Computed values

r2SCAN+rVV10 gives orthorhombic Ba3AsN in Pnma an effective mass of electrons of 0.73 m_e.
DFT (r2SCAN) gives tetragonal TaCoIr2 in P4/mmm a DOS at EF with SOC of 0.49 per eV per atom and a binding energy per atom relative to free atoms (SOC included) of 6.77 eV atom⁻¹.
r2SCAN+rVV10 predicts that C13H9N3O2 in P21 has an elastic modulus c11 of 26.8 GPa, an elastic modulus c12 of 10.0 GPa, an elastic modulus c13 of 8.1 GPa, an elastic modulus c22 of 16.1 GPa, an elastic modulus c23 of 8.7 GPa and an elastic modulus c33 of 21.1 GPa.
r2SCAN+U predicts that triclinic MgV4O10·4H2O in P-1 has an elastic modulus c24 of 17.0 GPa, an elastic modulus c25 of 1.6 GPa, an elastic modulus c26 of -6.0 GPa, an elastic modulus c34 of 18.4 GPa, an elastic modulus c35 of 1.4 GPa and an elastic modulus c36 of 0.3 GPa.
r2SCAN+rVV10 predicts that trigonal RbKThBr6 in P-31c has a centre of gravity of the occupied Th 5f states with respect to the top of the valence band of -0.63 eV, a 4p-projected electron count per Br site in the occupied bands of 5.5 and a centre of gravity of the occupied Br 4p states with respect to the top of the valence band of -0.89 eV.
r2SCAN+rVV10 gives hexagonal Nb3InBi5 in P6/mmm an average volume per atom of 28.7 Å³/atom.
DFT (r2SCAN) predicts that trigonal Hf3PtCu2 in P-3m1 has a density of states at the Fermi energy of 0.84 per eV per atom.
r2SCAN+rVV10 gives orthorhombic RhBi3 in Pnma a G-modulus of 17.8 GPa, a modulus of elasticity of 47.6 GPa, a Poisson's ratio of 0.34, a ρ of 11.2 g/cm^3, a bulk modulus B of 48.5 GPa and an A^U of 0.43. Experiment gives it a density of 11.34 g/cm³ (powder, 293 K, annealed at 250 C, immersion in CCl4).